Task: estimate the DFT-PBE result for Bh PtCo (P-6m2, No. 187) (on the lattice of CoAg).
Answer: N(E) within ~0.2 eV of E_F 1.041 states/eV per atom, mean Fermi speed 3.803 10⁵ m/s, DOS spin polarization near E_F -64.28 % and maximum atom-resolved spin moment 1.995 μ_B
As measured, unstrained PtCo (CuAuI type, P4/mmm) has an ordered moment of 1.6 μB (for Co, atomically ordered).

Task: estimate the DFT (LDA) result for AuInO2 (R-3m) (on the lattice of AgInO2).
Answer: N(E) within ~0.2 eV of E_F 0.160 states/eV per atom and mean Fermi speed 2.024 10⁵ m/s

Task: estimate the revPBE result for SnGe (Imm2, No. 44) (+1.2% uniaxial strain along [010]).
Answer: N(E) within ~0.2 eV of E_F 0.101 states/eV per atom, E(ε) − E(0) 1.170 meV/atom and σ_uniaxial (tensile > 0) 0.807 GPa

Q: What does DFT-r2SCAN give for VBC (P-6m2, No. 187) (-1.2% biaxial strain in the (11-20) plane)?
A: The N(E) within ~0.2 eV of E_F is 0.563 states/eV per atom and the mean Fermi speed is 4.699 10⁵ m/s.